Relaxed structures from a DFT study of O3 adsorbed on hydroxylated monoclinic ZrO2(-111), with 2.3 terminal OH, 2.3 bridging OH and 2.3 H2O per nm²

They can include metastable forms and reference structures, such as a clean host or a free molecule. Learned potentials proposed many of the starting structures, and made any amorphous part.

A slab (H24O87Zr36), relaxed in r2SCAN+rVV10 with the first 54 atoms held:
147
Lattice="11.9703 0 0 -4.9808 11.1149 0 0 0 28" pbc="T T F"
H 5.86 0.413 5.001
H 0.212 4.119 5
H 6.529 7.819 5
H 2.756 1.686 5.136
H 9.077 5.382 5.142
H 3.428 9.094 5.138
O 3.111 2.58 5.241
H 2.304 3.185 5.204
O -2.541 6.278 5.242
H 8.622 6.88 5.203
O 3.781 9.988 5.242
H 2.974 10.592 5.203
O 6.649 0.411 5.551
O 0.999 4.117 5.552
O 7.317 7.815 5.551
H 7.423 2.475 5.791
H 1.771 6.178 5.792
H -3.879 9.885 5.791
O 7.936 3.178 6.227
O 2.284 6.881 6.227
O -3.366 10.587 6.227
O 10.723 0.509 6.805
O 5.073 4.215 6.805
O -0.578 7.92 6.805
O 4.259 0.51 6.94
O -1.391 4.214 6.941
O 4.928 7.92 6.941
Zr 3.949 6.026 7.35
Zr -1.702 9.731 7.35
Zr 9.599 2.321 7.351
Zr 3.822 2.596 7.441
Zr -1.828 6.301 7.441
Zr 4.492 10.006 7.441
O 8.315 0.715 7.514
O 2.665 4.42 7.515
O -2.986 8.125 7.513
Zr 6.312 0.16 7.612
O 1.773 2 7.566
Zr 0.662 3.865 7.612
O 8.094 5.705 7.568
Zr 6.982 7.569 7.612
O 2.442 9.41 7.565
Zr 0.514 0.441 7.912
Zr 6.833 4.146 7.912
Zr 1.183 7.851 7.912
O 5.869 2.146 8.228
O 0.219 5.851 8.228
O 6.539 9.556 8.228
O -0.573 2.288 8.497
O 5.747 5.994 8.497
O 0.096 9.698 8.497
O 8.567 3.174 8.825
O 2.917 6.88 8.825
O -2.733 10.584 8.825
O 3.768 2.889 9.492
O -1.877 6.598 9.494
O 4.438 10.295 9.492
O 6.672 0.195 9.876
O 1.025 3.907 9.881
O 7.341 7.608 9.882
O 0.22 0.333 10.046
O 6.538 4.041 10.049
O 0.892 7.741 10.049
Zr 5.517 2.041 10.397
Zr -0.134 5.748 10.4
Zr 6.187 9.451 10.399
O 4.25 0.455 10.665
Zr -0.257 2.343 10.657
O -1.4 4.163 10.659
Zr 6.061 6.051 10.682
O 4.919 7.866 10.669
Zr 0.412 9.751 10.658
O 9.735 1.735 10.831
Zr 8.586 3.558 10.842
O 4.081 5.439 10.838
Zr 2.944 7.26 10.849
O -1.566 9.142 10.834
Zr -2.713 10.962 10.846
Zr 8.47 0.151 11.07
Zr 2.82 3.849 11.075
Zr -2.834 7.559 11.075
O 1.788 1.853 11.445
O 8.11 5.566 11.441
O 2.455 9.264 11.45
O 7.307 2 11.602
O 1.662 5.705 11.628
O -3.993 9.406 11.612
O 4.567 3.001 11.979
O -1.078 6.708 11.985
O 5.244 10.421 11.977
O -0.254 2.686 12.686
O 6.056 6.378 12.715
O 0.41 10.087 12.692
O 8.911 3.6 12.995
O 3.269 7.319 13.026
O -2.392 11.01 13.005
O 8.111 0.053 13.214
O 2.457 3.736 13.229
O -3.182 7.451 13.23
Zr 1.501 1.747 13.588
Zr 7.815 5.45 13.582
Zr 2.161 9.162 13.586
O 0.25 0.182 13.939
O 5.658 1.453 13.94
Zr 7.664 2.018 13.859
O 6.567 3.873 13.938
Zr 2.023 5.721 13.856
Zr -3.634 9.422 13.873
Zr 4.514 3.288 14.022
O 0.019 5.168 13.953
Zr -1.139 6.999 14.025
O 0.916 7.582 13.958
O 6.326 8.873 13.966
Zr 5.191 10.735 14.016
Zr -1.275 3.574 14.156
Zr 5.039 7.294 14.228
Zr -0.61 10.98 14.164
O 4.058 5.341 14.534
O 9.714 1.679 14.555
O -1.581 9.075 14.558
O 3.26 1.681 14.695
O -2.379 5.386 14.682
O 3.93 9.165 14.657
O 6.787 6.402 15.242
O 0.394 2.718 15.265
O 1.077 10.149 15.269
H 0.904 3.444 15.675
H 7.276 7.089 15.727
H 1.586 10.873 15.68
O 7.309 1.7 15.917
O 1.664 5.254 15.933
O -3.974 9.155 15.93
O 5.221 3.3 16.243
O 5.875 10.702 16.241
H 6.008 2.675 16.279
H 5.605 4.184 16.33
H 0.288 6.317 16.337
O -0.451 6.973 16.266
O 2.588 7.546 16.255
H 6.672 10.088 16.281
H 11.222 0.474 16.363
H 2.474 5.109 16.435
H -0.022 7.833 16.374
H 8.1 1.693 16.464
H -3.185 9.152 16.479
O 4.733 7.42 16.591
O 3.544 7.627 17.076

A slab (H24O87Zr36), relaxed in r2SCAN+rVV10 with the first 54 atoms held:
147
Lattice="11.9703 0 0 -4.9808 11.1149 0 0 0 28" pbc="T T F"
H 5.86 0.413 5.001
H 0.212 4.119 5
H 6.529 7.819 5
H 2.756 1.686 5.136
H 9.077 5.382 5.142
H 3.428 9.094 5.138
O 3.111 2.58 5.241
H 2.304 3.185 5.204
O -2.541 6.278 5.242
H 8.622 6.88 5.203
O 3.781 9.988 5.242
H 2.974 10.592 5.203
O 6.649 0.411 5.551
O 0.999 4.117 5.552
O 7.317 7.815 5.551
H 7.423 2.475 5.791
H 1.771 6.178 5.792
H -3.879 9.885 5.791
O 7.936 3.178 6.227
O 2.284 6.881 6.227
O -3.366 10.587 6.227
O 10.723 0.509 6.805
O 5.073 4.215 6.805
O -0.578 7.92 6.805
O 4.259 0.51 6.94
O -1.391 4.214 6.941
O 4.928 7.92 6.941
Zr 3.949 6.026 7.35
Zr -1.702 9.731 7.35
Zr 9.599 2.321 7.351
Zr 3.822 2.596 7.441
Zr -1.828 6.301 7.441
Zr 4.492 10.006 7.441
O 8.315 0.715 7.514
O 2.665 4.42 7.515
O -2.986 8.125 7.513
Zr 6.312 0.16 7.612
O 1.773 2 7.566
Zr 0.662 3.865 7.612
O 8.094 5.705 7.568
Zr 6.982 7.569 7.612
O 2.442 9.41 7.565
Zr 0.514 0.441 7.912
Zr 6.833 4.146 7.912
Zr 1.183 7.851 7.912
O 5.869 2.146 8.228
O 0.219 5.851 8.228
O 6.539 9.556 8.228
O -0.573 2.288 8.497
O 5.747 5.994 8.497
O 0.096 9.698 8.497
O 8.567 3.174 8.825
O 2.917 6.88 8.825
O -2.733 10.584 8.825
O 3.771 2.89 9.492
O -1.879 6.599 9.491
O 4.441 10.306 9.493
O 6.672 0.198 9.882
O 1.025 3.9 9.877
O 7.344 7.611 9.88
O 0.222 0.334 10.047
O 6.539 4.038 10.046
O 0.89 7.747 10.051
Zr 5.519 2.042 10.399
Zr -0.131 5.746 10.397
Zr 6.185 9.454 10.399
O 4.25 0.456 10.663
Zr -0.256 2.342 10.658
O -1.4 4.16 10.655
Zr 6.063 6.049 10.657
O 4.918 7.869 10.652
Zr 0.41 9.759 10.685
O 9.737 1.734 10.838
Zr 8.589 3.555 10.843
O 4.087 5.439 10.839
Zr 2.937 7.263 10.841
O -1.565 9.145 10.846
Zr -2.707 10.966 10.849
Zr 8.469 0.151 11.077
Zr 2.821 3.853 11.072
Zr -2.83 7.557 11.072
O 1.79 1.854 11.45
O 8.109 5.56 11.44
O 2.457 9.272 11.447
O 7.31 1.997 11.609
O 1.66 5.703 11.605
O -3.987 9.414 11.613
O 4.568 2.995 11.983
O -1.084 6.701 11.978
O 5.236 10.413 11.983
O -0.247 2.695 12.688
O 6.073 6.41 12.682
O 0.416 10.107 12.723
O 8.917 3.606 12.999
O 3.263 7.315 12.994
O -2.369 11.027 13.033
O 8.115 0.046 13.242
O 2.466 3.754 13.224
O -3.194 7.442 13.224
Zr 1.498 1.755 13.588
Zr 7.822 5.457 13.579
Zr 2.166 9.156 13.581
O 0.251 0.185 13.931
Zr 7.679 2.028 13.865
O 6.562 3.899 13.887
O 0.018 5.16 13.946
Zr 2.021 5.728 13.859
O 0.922 7.582 13.936
O 6.335 8.877 13.941
Zr -3.631 9.427 13.854
O 5.671 1.471 13.997
Zr 4.52 3.322 14.023
Zr -1.134 6.987 14.021
Zr 5.185 10.71 14.028
Zr -1.271 3.574 14.162
Zr 5.048 7.292 14.154
Zr -0.604 11.02 14.239
O 9.732 1.668 14.541
O 4.069 5.39 14.542
O -1.573 9.035 14.498
O 3.258 1.741 14.696
O -2.389 5.384 14.69
O 3.935 9.097 14.688
O 0.405 2.729 15.274
O 6.715 6.425 15.268
O 1.11 10.098 15.288
H 0.919 3.446 15.69
H 7.234 7.129 15.7
H 1.638 10.774 15.74
O 7.388 1.92 15.936
O 1.673 5.422 15.918
O -3.98 9.133 15.907
O 5.256 3.42 16.222
O -0.425 6.999 16.238
O 5.897 10.697 16.235
H 11.243 0.471 16.345
H 6.084 2.846 16.267
H 5.578 4.331 16.29
H 0.372 6.384 16.273
H -0.051 7.887 16.325
H 6.699 10.083 16.258
O -1.517 10.653 16.448
H 8.187 1.916 16.471
H 2.464 5.414 16.465
H -3.198 9.182 16.466
O 5.058 0.831 17.136
O 4.116 0.068 17.444

A slab (H24O87Zr36), relaxed in r2SCAN+rVV10 with the first 54 atoms held:
147
Lattice="11.9703 0 0 -4.9808 11.1149 0 0 0 28" pbc="T T F"
H 5.86 0.413 5.001
H 0.212 4.119 5
H 6.529 7.819 5
H 2.756 1.686 5.136
H 9.077 5.382 5.142
H 3.428 9.094 5.138
O 3.111 2.58 5.241
H 2.304 3.185 5.204
O -2.541 6.278 5.242
H 8.622 6.88 5.203
O 3.781 9.988 5.242
H 2.974 10.592 5.203
O 6.649 0.411 5.551
O 0.999 4.117 5.552
O 7.317 7.815 5.551
H 7.423 2.475 5.791
H 1.771 6.178 5.792
H -3.879 9.885 5.791
O 7.936 3.178 6.227
O 2.284 6.881 6.227
O -3.366 10.587 6.227
O 10.723 0.509 6.805
O 5.073 4.215 6.805
O -0.578 7.92 6.805
O 4.259 0.51 6.94
O -1.391 4.214 6.941
O 4.928 7.92 6.941
Zr 3.949 6.026 7.35
Zr -1.702 9.731 7.35
Zr 9.599 2.321 7.351
Zr 3.822 2.596 7.441
Zr -1.828 6.301 7.441
Zr 4.492 10.006 7.441
O 8.315 0.715 7.514
O 2.665 4.42 7.515
O -2.986 8.125 7.513
Zr 6.312 0.16 7.612
O 1.773 2 7.566
Zr 0.662 3.865 7.612
O 8.094 5.705 7.568
Zr 6.982 7.569 7.612
O 2.442 9.41 7.565
Zr 0.514 0.441 7.912
Zr 6.833 4.146 7.912
Zr 1.183 7.851 7.912
O 5.869 2.146 8.228
O 0.219 5.851 8.228
O 6.539 9.556 8.228
O -0.573 2.288 8.497
O 5.747 5.994 8.497
O 0.096 9.698 8.497
O 8.567 3.174 8.825
O 2.917 6.88 8.825
O -2.733 10.584 8.825
O 3.767 2.892 9.492
O -1.871 6.594 9.491
O 4.438 10.301 9.489
O 6.673 0.197 9.877
O 1.028 3.907 9.884
O 7.338 7.608 9.876
O 0.218 0.335 10.046
O 6.535 4.04 10.048
O 0.892 7.741 10.049
Zr 5.517 2.043 10.394
Zr -0.119 5.741 10.386
Zr 6.184 9.454 10.396
O 4.25 0.451 10.656
Zr -0.259 2.346 10.675
O -1.395 4.163 10.65
Zr 6.053 6.051 10.683
O 4.914 7.866 10.659
Zr 0.413 9.753 10.659
O 9.742 1.736 10.845
Zr 8.592 3.559 10.843
O 4.075 5.44 10.845
O -1.563 9.134 10.833
Zr -2.712 10.959 10.842
Zr 2.942 7.264 10.852
Zr 8.469 0.152 11.069
Zr 2.819 3.85 11.084
Zr -2.844 7.561 11.054
O 1.785 1.848 11.44
O 8.109 5.566 11.423
O 2.456 9.267 11.45
O 7.315 2.007 11.599
O 1.659 5.713 11.632
O -3.995 9.407 11.597
O 4.559 2.989 11.972
O -1.068 6.691 11.982
O 5.235 10.406 11.974
O -0.243 2.723 12.714
O 6.061 6.391 12.711
O 0.411 10.086 12.692
O 8.936 3.618 13.007
O 3.268 7.341 13.047
O -2.374 10.989 13
O 8.118 0.064 13.21
O 2.441 3.718 13.242
O -3.185 7.46 13.193
Zr 1.517 1.725 13.572
Zr 7.786 5.462 13.55
Zr 2.168 9.177 13.596
O 0.246 0.167 13.871
O 5.672 1.445 13.931
Zr 7.678 2.03 13.855
O 6.575 3.868 13.913
Zr 2.078 5.73 13.873
Zr -3.633 9.415 13.858
Zr 4.516 3.278 14.015
Zr -1.104 7.017 13.967
O 0.902 7.604 13.991
O 6.328 8.87 13.989
Zr 5.188 10.735 14.012
O 0.071 5.164 14.068
Zr -1.259 3.585 14.217
Zr -0.59 10.978 14.177
Zr 5.038 7.308 14.28
O 4.112 5.296 14.408
O -1.572 9.04 14.547
O 9.723 1.69 14.56
O -2.384 5.432 14.622
O 3.263 1.653 14.695
O 3.926 9.188 14.681
O 6.81 6.406 15.232
O 0.414 2.588 15.28
O 1.103 10.176 15.265
H 7.289 7.08 15.739
H 1.608 10.907 15.668
O 7.325 1.738 15.914
H 0.944 3.145 15.862
O -3.939 9.232 15.928
O 2.103 5.944 15.96
O 5.195 3.272 16.23
O 5.918 10.766 16.222
H 11.247 0.551 16.299
H 6.02 2.7 16.272
H 1.345 6.424 16.311
H 6.731 10.171 16.262
H 5.489 4.176 16.405
O -0.82 6.606 16.403
H 3.41 6.617 16.362
O 4.289 7.157 16.422
H 8.118 1.728 16.459
H -3.137 9.246 16.458
O -1.168 4.428 16.59
H 4.027 8.05 16.681
O -1.082 5.579 17.143
